Relaxed structures from a DFT study of these cases:
- interstitial Cl in Nb4N3 (I4/mmm)
- a neutral N vacancy in Nb4N3 (I4/mmm); the lowest of the inequivalent N sites
- Cl trapped at a vacancy of N in Nb4N3 (I4/mmm); the lowest of the inequivalent N sites
- a neutral Nb vacancy in Nb4N3 (I4/mmm); the lowest of the inequivalent Nb sites
- Cl trapped at a vacancy of Nb in Nb4N3 (I4/mmm); the lowest of the inequivalent Nb sites
- Cl migration by the interstitial mechanism in Nb4N3 (I4/mmm); on the way Cl takes a site of N and pushes that atom out

They can include metastable forms, forms that only their symmetry keeps from distorting, and reference structures, such as a clean host or a free molecule. Many lattices were held, and may come from another functional. Learned potentials proposed many of the starting structures, and made any amorphous part.

A supercell (1 Cl, 48 N and 64 Nb atoms), relaxed in r2SCAN:
113
Lattice="0 8.8561 8.6763 -8.8561 0 8.6763 8.8561 0 8.6763" pbc="T T T"
N -2.213 2.213 4.337
Nb 0 2.213 4.338
N 2.214 2.213 4.337
Nb -0.003 4.43 6.401
N -6.635 0.002 6.508
N -2.213 0.01 6.503
N 2.208 0.002 6.508
N -4.429 2.207 6.508
N 0.004 2.207 6.508
Nb 2.216 2.214 6.538
N -0.032 6.641 6.538
Nb -2.213 2.214 6.576
Nb -6.641 0.018 8.676
N -4.434 0.008 8.676
Nb -2.212 0.007 8.675
N 0.009 0.008 8.676
Nb 2.216 0.018 8.676
Nb 6.644 0.337 8.676
Nb -4.445 2.215 8.676
Nb 0.019 2.215 8.676
Nb 4.412 2.213 8.676
Nb -2.213 4.092 8.675
N -4.42 4.435 8.676
N -0.005 4.435 8.675
Nb 2.215 4.41 8.676
N 4.422 4.42 8.676
Cl -2.213 6.642 8.675
Nb 0.338 6.642 8.677
N -0.005 8.849 8.675
N -6.636 0.003 10.843
N -2.214 0.01 10.848
N 2.208 0.003 10.843
Nb -6.64 2.215 10.813
N -4.429 2.206 10.843
Nb -2.212 2.214 10.775
N 0.004 2.206 10.844
Nb 2.216 2.215 10.813
N 4.428 2.218 10.843
Nb 6.644 2.215 10.775
N 2.22 4.427 10.843
N 6.642 4.419 10.848
N -2.214 4.463 10.814
N -4.392 6.64 10.813
N -0.034 6.64 10.815
Nb 2.216 6.643 10.775
N 4.421 6.64 10.848
N -2.214 8.822 10.815
Nb 4.435 4.434 10.922
Nb -4.425 4.43 10.95
Nb -0.003 4.429 10.95
Nb -0.003 8.851 10.951
Nb -2.214 6.643 11.185
Nb -4.426 2.214 13.014
N -2.213 2.213 13.014
Nb 0 2.213 13.014
N 2.215 2.213 13.014
Nb 4.43 2.213 13.014
Nb -6.641 4.428 13.014
Nb -2.213 4.438 13.022
Nb 2.215 4.428 13.014
Nb 6.643 4.438 13.005
N -6.641 6.641 13.014
Nb -4.416 6.642 13.022
Nb -0.01 6.642 13.022
N 2.215 6.641 13.014
Nb 4.439 6.641 13.006
Nb -2.213 8.844 13.022
Nb 2.215 8.854 13.014
N -2.213 6.641 13.3
Nb 6.646 6.644 14.842
Nb -4.42 4.435 15.105
Nb -0.006 4.435 15.105
Nb 4.432 4.43 15.077
Nb -4.42 8.848 15.105
Nb -0.007 8.848 15.105
Nb 4.432 8.852 15.077
N -4.429 2.22 15.184
N 0.004 2.22 15.184
Nb 2.216 2.215 15.214
N -6.636 4.426 15.184
N -2.213 4.418 15.179
N 2.208 4.426 15.184
N 6.643 4.464 15.213
N -4.436 6.641 15.179
N 0.011 6.641 15.179
N 4.465 6.641 15.212
N 6.643 8.822 15.214
Nb -2.213 2.214 15.253
Nb -6.64 6.642 15.253
Nb 2.215 6.642 15.253
Nb -2.213 6.642 15.412
Nb 0.019 2.213 17.352
Nb -2.212 4.421 17.352
N 0.009 4.42 17.352
Nb 2.216 4.41 17.352
Nb -4.434 6.642 17.352
Nb 0.008 6.642 17.352
Nb 4.093 6.642 17.351
N 4.436 8.849 17.352
Nb -2.212 6.643 19.291
N 0.004 2.219 19.52
N 2.208 4.427 19.519
N 0.012 6.64 19.524
Nb 2.216 6.643 19.451
Nb -0.008 4.434 19.599
Nb -4.421 8.847 19.599
Nb -0.008 8.847 19.599
Nb 4.431 8.851 19.627
N -2.214 6.641 21.404
Nb -0.011 6.642 21.682
Nb -2.213 8.845 21.682
Nb 2.215 8.854 21.69
Nb -0.003 8.852 23.753

A supercell (1 Cl, 47 N and 64 Nb atoms), relaxed in r2SCAN:
112
Lattice="0 8.8561 8.6763 -8.8561 0 8.6763 8.8561 0 8.6763" pbc="T T T"
N -2.19 0 2.145
Nb 0.001 0.001 2.551
Nb -2.236 0.001 4.343
Nb 2.24 0.001 4.342
Nb 0.001 2.239 4.343
Nb -4.43 0.002 6.403
Nb 0.001 0.002 6.394
Nb 4.433 0.002 6.403
Nb 0.001 4.434 6.403
N -6.664 0 6.529
N 6.667 -0.001 6.53
N -4.422 2.218 6.504
N 0.001 2.216 6.508
N -2.215 4.422 6.504
N 2.217 4.422 6.504
Nb -2.207 2.207 6.58
Nb 2.209 2.207 6.58
Cl -8.855 0 8.676
Nb -6.399 0.001 8.675
N -4.338 0 8.676
Nb -2.195 0 8.675
N 0.001 -0.001 8.676
Nb 2.197 0 8.675
N 4.34 0 8.675
Nb 6.402 0 8.675
Nb -4.394 2.242 8.675
Nb 0.001 2.196 8.675
Nb 4.396 2.242 8.675
N 0.001 4.339 8.676
N -4.427 4.428 8.675
Nb -2.24 4.396 8.675
Nb 2.243 4.396 8.675
N 4.429 4.428 8.675
Nb 0 6.401 8.675
Nb -6.639 2.216 10.74
Nb 6.641 2.216 10.74
Nb -2.215 6.64 10.74
Nb 2.217 6.64 10.74
N -6.664 0 10.821
N -2.213 0 10.843
N 2.215 -0.001 10.843
N -8.855 2.192 10.822
N -4.422 2.217 10.847
Nb -2.207 2.208 10.771
N 0.001 2.216 10.843
Nb 2.209 2.208 10.771
N 4.424 2.217 10.847
N -6.639 4.433 10.847
N -2.215 4.423 10.847
N 2.217 4.423 10.847
N 0.001 6.666 10.821
Nb -4.431 0.001 10.948
Nb 4.433 0.001 10.948
Nb -4.427 4.429 10.927
Nb 0.001 4.434 10.948
Nb 4.429 4.43 10.927
Nb 0.001 0.002 10.958
Nb -2.236 0.001 13.008
Nb 2.239 0.001 13.008
N -6.636 2.221 13.004
Nb -4.427 2.236 13.014
N -2.218 2.221 13.023
Nb 0.001 2.24 13.008
N 2.221 2.221 13.023
Nb 4.429 2.236 13.013
N 6.638 2.221 13.004
Nb -6.62 4.429 13.014
Nb -2.234 4.429 13.014
Nb 2.237 4.429 13.013
Nb 6.622 4.429 13.014
N -6.635 6.638 13.023
Nb -4.427 6.622 13.014
N -2.218 6.638 13.005
Nb 0.001 6.619 13.019
N 2.221 6.638 13.004
Nb 4.429 6.622 13.013
N 6.638 6.638 13.023
Nb 0.002 0.002 14.8
Nb -4.427 4.43 15.1
Nb 0.001 4.426 15.079
Nb 4.429 4.43 15.1
N -4.432 2.218 15.18
N 0.001 2.193 15.206
N -2.215 4.432 15.18
N 2.217 4.432 15.18
N -4.422 6.642 15.18
N 0.001 6.644 15.184
N 4.424 6.642 15.18
N -8.855 6.667 15.206
N -2.213 8.855 15.184
N 2.216 8.855 15.184
Nb -2.215 2.216 15.287
Nb 2.218 2.216 15.287
Nb -6.639 6.639 15.287
Nb -2.207 6.647 15.257
Nb 2.209 6.647 15.256
Nb 6.641 6.639 15.287
Nb 0.002 2.456 17.352
Nb -2.241 4.461 17.352
N 0.001 4.517 17.351
Nb 2.243 4.461 17.352
Nb -4.394 6.614 17.352
Nb 4.397 6.614 17.352
Nb 0.001 6.66 17.352
Nb -2.207 6.647 19.447
Nb 2.209 6.648 19.447
N -2.215 4.433 19.523
N -4.422 6.642 19.523
N 0.001 6.643 19.52
N 4.424 6.642 19.523
Nb 0.001 4.425 19.624
Nb 0.001 6.62 21.684

A supercell (1 Cl, 48 N and 63 Nb atoms), relaxed in r2SCAN:
112
Lattice="0 8.8561 8.6763 -8.8561 0 8.6763 8.8561 0 8.6763" pbc="T T T"
Nb 0.001 0.007 2.224
N -0.001 2.239 2.236
Nb 0.001 1.925 4.406
Cl 0 4.427 4.704
Nb -4.428 0 6.462
N -2.211 0.011 6.513
N 2.212 0.011 6.513
Nb 4.429 0 6.462
N -4.417 2.216 6.513
N 0 2.157 6.529
N 4.417 2.216 6.513
Nb -2.183 2.245 6.589
Nb 2.183 2.245 6.589
Nb 0 2.265 8.627
Nb -2.164 4.428 8.626
Nb 2.164 4.428 8.626
Nb 0 6.592 8.626
Nb -6.648 0.014 8.683
N -4.428 0 8.668
N 0 0.007 8.662
N 4.428 0 8.668
Nb 6.647 0.013 8.683
Nb -4.442 2.22 8.683
Nb 4.442 2.219 8.683
N 0 4.428 8.746
Nb -6.651 2.222 10.721
Nb -2.206 2.223 10.75
Nb 2.205 2.223 10.749
Nb 6.649 2.222 10.722
Nb -2.206 6.633 10.749
Nb 2.205 6.633 10.75
N 0 2.208 10.807
N -2.219 4.428 10.807
N 2.221 4.428 10.807
N 0 6.648 10.807
Nb -4.427 -0.001 10.871
N -2.215 0.005 10.853
N 2.217 0.005 10.853
Nb 4.429 0 10.871
N -4.424 2.211 10.853
N 4.423 2.211 10.853
N -6.667 4.428 10.912
Nb -4.435 4.428 10.9
Nb 4.436 4.428 10.9
N 6.669 4.428 10.911
N -4.424 6.644 10.853
N 4.423 6.644 10.853
N -2.216 8.852 10.853
N 2.217 8.852 10.853
Nb 0.001 4.428 10.977
Nb -2.213 0.001 13.017
Nb 2.214 0.001 13.017
N -6.644 2.216 13.009
Nb -4.427 2.214 13.017
N -2.216 2.211 12.998
Nb 0 2.23 12.999
N 2.217 2.211 12.998
Nb 4.427 2.214 13.017
N 6.645 2.216 13.009
Nb -2.198 4.428 12.999
Nb 2.198 4.428 12.999
Nb -4.427 6.642 13.017
N -2.216 6.645 12.998
Nb 0 6.626 12.999
N 2.217 6.645 12.998
Nb 4.427 6.642 13.018
Nb -2.214 8.855 13.017
Nb 2.214 8.855 13.017
Nb -6.353 4.428 13.082
Nb 6.354 4.428 13.081
Nb 0 4.428 14.992
Nb 0 0.062 15.094
Nb -4.366 4.428 15.094
Nb 4.366 4.428 15.094
Nb 0 8.794 15.094
Nb -2.218 2.211 15.249
Nb 2.217 2.211 15.249
N 0 2.252 15.191
N -6.585 4.428 15.205
N -2.176 4.428 15.191
N 2.177 4.428 15.191
N 6.585 4.428 15.205
N -4.44 6.64 15.189
Nb -2.218 6.646 15.249
N 0 6.604 15.191
Nb 2.217 6.646 15.249
N 4.439 6.64 15.189
N -6.644 8.845 15.189
N 6.645 8.845 15.189
Nb -6.674 6.611 15.265
Nb 6.673 6.611 15.265
N 0 4.428 17.178
N -4.435 4.428 17.338
N 4.435 4.428 17.338
Nb 0 2.222 17.367
Nb -2.207 4.428 17.367
Nb 2.206 4.428 17.367
Nb -4.415 6.637 17.359
Nb 0 6.635 17.367
Nb 4.414 6.637 17.359
Nb -2.209 8.842 17.359
Nb 2.208 8.843 17.359
Nb 0.002 4.427 19.313
Nb -2.207 6.635 19.398
Nb 2.206 6.634 19.398
N -0.001 6.616 19.587
Nb 0.001 8.848 19.577
N -2.212 6.64 21.685
N 2.213 6.64 21.685
Nb 0 6.93 21.757
N 0 6.699 23.881
N 0 8.849 26.014
